Within r²SCAN+U, rhombohedral MgMnO2 (space group R-3m) is found to have a heat of formation of -2.49 eV/atom.